DFT results

With RPBE on r²SCAN geometries, we obtain for gold impurity atoms dissolved in Nb2N (P-31m, trigonal) (chemical potentials bounded by the elemental phases or spontaneous vacancy formation, competing compounds not considered) (remark: not checked against measurements; a lower, disordered structure isn't counted; this route is in doubt) an activation energy for interstitial diffusion at equilibrium under Nb-rich conditions, referenced to the most stable site of 4.44 eV and an activation energy for interstitial diffusion at equilibrium under N-rich conditions, referenced to the most stable site of 5.66 eV. With DFT-r2SCAN, we obtain for O_i defect in amorphous In-Ga-Zn oxide, cation ratio In:Ga:Zn = 1:1:2 (where the defect of charge 0 is a peroxide species, each O coordinated to Ga and Zn, the first at 1.93 and 2.04 Å, the second at 1.89 and 1.97 Å, respectively) (remark: a learned potential made the glass; not checked against measurements, and a related check on crystals missed; a single hole may be bound too weakly; one site in one model) a charge-state transition level (−/2−) under the CBM of 0.84 eV and a charge-state transition level (−/2−) referenced to the VBM of 0.48 eV. With ωB97M-V//ωB97X-D3(BJ), we obtain for the gas-phase dissociation BMe2(tBu)⁺ → BMe2⁺ + tBu (remark: not checked against measurements) an energy change on dissociation at 0 K of 1.19 eV. With r²SCAN+rVV10, we obtain for antipolar orthorhombic (Pbca) HfO2 where La occupies 6.25% of the cation sites and the O sublattice has 1.56% compensating and 3.12% uncompensated vacancies (zero external stress, random alloy modelled by one Hf30La2O61 SQS) a volume per cation of 33.32 Å3. Calculations on an O atom (bonded to 2 In and 2 Zn; 3.69 Å from the defect) at interstitial H (charge +1; as a hydroxyl; nearest metals Zn at 2.4 Å, Ga at 2.4 Å, Zn at 2.6 Å, In at 2.7 Å and Ga at 3.3 Å) in amorphous phase of In-Ga-Zn-O with 1:1:4 cation stoichiometry with LAK on r²SCAN geometries (remark: such values missed their lab check; a learned potential made the glass; includes a lasting rearrangement of the glass) yield a ¹⁷O quadrupolar coupling constant C_Q of -1.84 MHz. Calculations on PtCl2(CO)2 + HBr → PtBrCl(CO)2 + HCl (gas-phase protonolysis) with transition-state theory with Eckart tunneling on ωB97M-V//ωB97X-D3(BJ) (remark: this method missed its lab check on rates) yield a log10(k∞/cm³ molecule⁻¹ s⁻¹) at 100 °C of -22.1, a log10(k∞/cm³ molecule⁻¹ s⁻¹) at 200 °C of -20.2, a log10(k∞/cm³ molecule⁻¹ s⁻¹) at 300 °C of -18.9 and a log10(k∞/cm³ molecule⁻¹ s⁻¹) at 400 °C of -18.0. With DD-r²SCAN, we obtain for the F_i–Al_Ga pair in InGaZnO4 (P2/m, monoclinic) (ordered cations, spin moment of 3 μB in the +2 charge state and 2 μB in the +1 charge state) (remark: the same atoms are lower as another defect; from an extrapolated curve; such values missed their lab check) a relaxation energy in charge state +2, from the equilibrium geometry of charge state +1 of 1.14 eV and an electron–phonon coupling strength (Huang–Rhys factor) in charge state +2, from the geometry of charge state +1 of 40. With r²SCAN ΔSCF on r²SCAN+rVV10 geometries, we obtain for a surface Ir atom (bonded to 9 Ir, and to C and Co of the adsorbate; 0.1 Å above the adsorbate-free surface's top heavy atom) beside intact adsorbed CoCp2 on adsorbate-free Ir (111) facet (coverage = 0.98/nm2) (remark: its lab check passed, but had no case like this; partly dissociated, with a bond stretched by over 18%; may be in another magnetic state) an Ir 4f7/2 BE (vs. EF, one-point calibration to experiment) of 60.45 eV, an Ir 4f7/2 relative binding energy (substrate line set to zero) of -0.36 eV, an initial-state part of BE(Ir 4f7/2) − BE(substrate Ir 4f7/2) of -0.42 eV and a final-state term of ΔEB(Ir 4f7/2) relative to the substrate peak of 0.06 eV.